Ni2AlSi3 (Pn-3m) / r2SCAN / net magnetic moment 0.00 μB per atom